First-principles data

Task: estimate the strained cells' levels (r2SCAN, without spin-orbit coupling) result for MgCaGeO₄ olivine.
Answer: holes' deformation potential 1.7 eV

Q: What does strained cells' levels (r2SCAN, without spin-orbit coupling) give for AgLaOTe (P4/nmm) (temperature: 900, bands: hse06, carriers: holes, doping: 19)?
A: The holes' deformation potential is 2.7 eV.

Task: estimate the strained cells' levels (r2SCAN, without spin-orbit coupling) result for InAsSe (Pnma).
Answer: holes' deformation potential 1.5 eV

Q: What does strained cells' levels (r2SCAN, without spin-orbit coupling) give for AuNa₂P (Cmcm)?
A: The holes' deformation potential is 2.3 eV.

Task: estimate the strained cells' levels (r2SCAN, without spin-orbit coupling) result for SiTe (Cmc21).
Answer: holes' deformation potential 1.9 eV

Task: estimate the strained cells' levels (r2SCAN, without spin-orbit coupling) result for ZnMgSi₂P₄ (I4̄).
Answer: holes' deformation potential 1.8 eV

Task: estimate the strained cells' levels (r2SCAN, without spin-orbit coupling) result for hexagonal ZnS.
Answer: holes' deformation potential 2.1 eV

Q: What does strained cells' levels (r2SCAN, without spin-orbit coupling) give for Pb2TeS (R-3m)?
A: The holes' deformation potential is 3.3 eV.